First-principles data

r²SCAN with HSE06 band edges predicts that Ba on the Mg site (Ba_{Mg}) in Ba₂Mg(BO₃)₂ in R-3m (remark: further charges may be stable) has a (0/-) defect level above the top of the valence band of 5.61 eV, a (0/-) defect level below the bottom of the conduction band of 1.00 eV, a (-/3-) defect level above the top of the valence band of 5.96 eV, a (-/3-) defect level below the bottom of the conduction band of 0.65 eV, a (3-/4-) defect level above the top of the valence band of 6.49 eV and a (3-/4-) defect level below the bottom of the conduction band of 0.12 eV. HSE06 hybrid DFT gives a vacancy on the O sublattice (V_{O}) in Bi₃B₅O₁₂ in Pnma (4c site (0.34, 0.25, 0.15)) a (2+/0) defect level above the top of the valence band of 2.51 eV, a (2+/0) defect level below the bottom of the conduction band of 2.19 eV, a (0/-) defect level above the top of the valence band of 3.90 eV, a (0/-) defect level below the bottom of the conduction band of 0.79 eV, a (-/2-) defect level above the top of the valence band of 3.92 eV and a (-/2-) defect level below the bottom of the conduction band of 0.78 eV.